1. rhombohedral Mg3CdZn4O8 [R-3m]: DFT (PBEsol) electron band mass 0.22 m0